Computed values

compound, space group, case, functional, remark, result
O vacancy capturing one H in amorphous Ga-Zn-O (Ga:Zn = 1:2), -, average over sites, DD-PBE0 + transition-state theory with r²SCAN prefactors, a learned potential made the glass; not checked against measurements, lg(k/s⁻¹) for the lowest-barrier H jump from metal to metal at 100 °C in charge state +1 -11.7; lg(k/s⁻¹) for the lowest-barrier H jump from metal to metal at 250 °C in charge state +1 -4.5; lg(k/s⁻¹) for the lowest-barrier H jump from metal to metal at 400 °C in charge state +1 -0.5
HfO2/SiO2/Si(001), -, Si atom (bonded to 2 O at 1.64 to 1.66 Å and 2 Si at 2.30 to 2.33 Å; bonded to the added O; 0.7 Å into the Si from the Si/SiO2 interface at the channel's upper face) at a Si dangling bond (backed by two Si and one O) with added OH (charge 0; 0.2 Å into the amorphous SiO2 from the Si/SiO2 interface at the channel's upper face) in a stack, HSE06 hybrid DFT, one small model of the interface, Si IAO charge (ground state) 1.06 e
"aqueous conversion of [Cd(OH)3(H2O)2]⁻ (trigonal bipyramidal, singlet) to [Cd(OH)3(H2O)]⁻ (tetrahedral, singlet)", -, atom balance closed with H2O(liq), ωB97M-V/SMD//B3LYP-D4 with 12 explicit outer waters and a learned potential's vibrations, not checked against measurements; unsure by about 10 kJ/mol, standard free energy change ΔG° at 25 °C 9.0 kJ/mol
diamond (C), -, "gallium at a substitutional site (Ga_{C}), total magnetic moment 2 μB for q = +1 and 1 μB for q = 0", HISS, such values missed their lab check, PL band width W(0 K) for electron capture by the +1 state 0.38 eV
wurtzite GaN, P63mc, "Cd on Ga's site next to a vacancy of N, net spin 0 μB at charge +2 and 1 μB at charge +1", DD-r²SCAN, one charge is never the lowest (negative U), "generalized coordinate change ΔQ, charge states +2/+1 4.59 amu^½ Å; max. atomic displacement, +2/+1 0.31 angstrom"
clean Mo(110), -, "CF3C2H4SH adsorbed, surface cell area 1.12 nm²", transition-state theory on optB88-vdW//r²SCAN+rVV10, not checked against measurements, k_B T² d ln k_des/dT for molecular desorption at 250 °C 1.61 eV; decadic logarithm of the molecular desorption rate constant in s⁻¹ at 150 °C -0.6; decadic logarithm of the molecular desorption rate constant in s⁻¹ at 250 °C 3.0; decadic logarithm of the molecular desorption rate constant in s⁻¹ at 350 °C 5.5; decadic logarithm of the molecular desorption rate constant in s⁻¹ at 450 °C 7.3
"amorphous multicomponent oxide with In, Ga and Zn cations in a mole ratio of 5:1:3", -, "Ga atom (bonded to 4 O at 1.80 to 1.90 Å), pristine, quenched model 1", r²SCAN with semicore states, "such values missed their lab check; a learned potential made the glass; the sign means little, as η is near 1", C_Q(⁷¹Ga) 19.8 MHz
reaction cyclo[C(CH3)CH2CH2CHCH]* → MeCpH* + H* on Ru(0001), -, MeCpH: 1-methylcyclopentadiene, harmonic transition-state theory on r²SCAN+rVV10//rev-vdW-DF2, the same calculation in rev-vdW-DF2 missed its lab check on barriers, "lg(k_fwd/s⁻¹) at 200 °C 10.2; lg(k_fwd/s⁻¹) at 300 °C 10.8; lg(k_fwd/s⁻¹) at 400 °C 11.2; log10 k_b (s⁻¹ per site, unit coverages) at 300 °C 5.3"
non-crystalline InGaZnO4 formed by cooling at 270 kelvin per picosecond, -, "O atom (bonded to 2 In, 1 Ga and 1 Zn at 1.87 to 2.32 Å), pristine, quenched model 2", r²SCAN with semicore states, such values missed their lab check; a learned potential made the glass, ¹⁷O quadrupole coupling constant (C_Q) 2.58 MHz
gas-phase reaction MoOF4 + NH3 → MoOF3(NH2) + HF, -, -, CCSD(T)//PBE0-D3(BJ), not checked against measurements, "reaction enthalpy change, ΔH_rxn (298 K) 38.6 kJ/mol"
zinc blende BAs, -, "interstitial phosphorus (P_{i}), 1E20 defects/cc, defect charge -1, free-carrier scattering off", r²SCAN + T-matrix and Boltzmann transport, this method missed its lab check on dopants that give free carriers, decrease in the lattice contribution to the thermal conductivity at 300 K 91 %; increase in inverse thermal conductivity at 300 K 7.2 m K/kW
β-Si3N4(0001) surface with 6.0 NH2 and 6.0 NH groups per nm², -, "surface N atom (bonded to 2 H and Si, and to Hf of the adsorbate; 0.1 Å above the adsorbate-free surface's top heavy atom) beside the adsorbed product of the step N-Hf(NMe2)3* + NH3 → N-Hf(NH2)(NMe2)2* + HNMe2 (earlier: Hf(NMe2)4 binds at N-H and loses NMe2 as HNMe2), coverage = 0.67/nm2", r²SCAN ΔSCF on r²SCAN+rVV10 geometries, "its lab check passed, but had no case like this; the product may have lower forms", "E_B(N 1s) (adsorbate-free surface E_vac = 0, calibrated to one experimental line) 402.63 eV; XPS chemical shift of N 1s from the substrate component 2.21 eV; initial-state contribution to the substrate-referenced nitrogen 1s binding-energy shift 1.45 eV; N 1s core-level shift from the substrate line (final-state part only) 0.76 eV"
"Si(100)-(2×1), with one H on each dimer atom, carrying the product of MoO2Br2 → MoOBr2(H)* + O* (with what it took from the surface in brackets)", -, "H2 adsorbed, surface cell area 1.18 nm²", transition-state theory on r²SCAN+rVV10, not checked against measurements, log10 of the pre-exponential factor for molecular desorption in s⁻¹ at 250 °C 12.1; decadic logarithm of the molecular desorption rate constant in s⁻¹ at 150 °C 12.6; decadic logarithm of the molecular desorption rate constant in s⁻¹ at 250 °C 12.5; decadic logarithm of the molecular desorption rate constant in s⁻¹ at 350 °C 12.4; decadic logarithm of the molecular desorption rate constant in s⁻¹ at 450 °C 12.4
"TiN(111), with a full layer of F in the places of the next N", -, "Mo(CO)6 adsorbed, 0.93 nm² cell, gas at 10 Pa", transition-state theory on r²SCAN+rVV10, not checked against measurements, "log₁₀ of the equilibrium fractional surface coverage of the undissociated molecule at 250 °C, reactions excluded -9.5"
bixbyite In2O3, Ia-3, "indium vacancy (V_{In}), In site with 6 O ligands, mean bond length 2.19 Å, net spin moment 2 μB when the charge is +1 and 1 μB when it is 0", HISS, the same atoms are lower as another defect; such values missed their lab check, "vertical emission energy for radiative electron capture at charge state +1 0.91 eV; vertical defect-to-conduction-band transition energy, initial charge 0 3.37 eV"
gaseous ScH2⁺, -, "singlet, cation of: scandium dihydride", ωB97X-D3(BJ), a ground state's spin is unsure, Hirshfeld atomic charge of Sc 1.27 e; Hirshfeld partial charge on each hydrogen atom -0.14 e